Compound	System	Functional	ZPVE correction to the adsorption energy before reaction [eV]	Zero-point energy correction to the reaction energy, from separated reactants to product [eV]
NiAl (110) surface, no adsorbates	etch step CHF3(g) → CHF (on 1 Ni) + 2 F (each on 1 Al) (CHF3 breaking its C-F bond), 0.92 nm² surface cell	r2SCAN+rVV10	0.01	-0.12